[DFT (r2SCAN)] NiP3 (Im-3): SC transition temperature (mu star = 0.10) = 7.3 K, SC transition temperature (mu star = 0.16) = 2.8 K
[DFT (r2SCAN)] double perovskite barium neodymium niobate: vibrational contribution to the free energy at 50 K = 49 meV atom⁻¹, vibrational contribution to the free energy at 100 K = 46 meV atom⁻¹, vibrational contribution to the free energy at 200 K = 31 meV atom⁻¹, vibrational contribution to the free energy at 298 K = 6 meV atom⁻¹, vibrational contribution to the free energy at 600 K = -107 meV atom⁻¹, vibrational contribution to the free energy at 1000 K = -314 meV atom⁻¹
[hybrid DFT (HSE06)] ErBi2O4Cl (P4/mmm), electrons: thermopower S with 1e+18 carriers/cm³ at 600 K = -424 μV/K, thermopower S with 1e+19 carriers/cm³ at 600 K = -232 μV/K, thermopower S with 1e+20 carriers/cm³ at 600 K = -81 μV/K
[DFT (r2SCAN)] fersmite (calcium metaniobate), 600 K: phononic part of the thermal conductivity = 2.4 W/mK, isotopically pure κph = 2.4 W/mK, lattice thermal conductivity at a crystallite size of 100 nm = 2.1 W/mK, thermal diffusivity α (lattice only) = 0.78 mm²/s, constant-volume heat capacity = 3.03 MJ/(m³ K), Cv-weighted anharmonic phonon linewidth as % of frequency = 4.4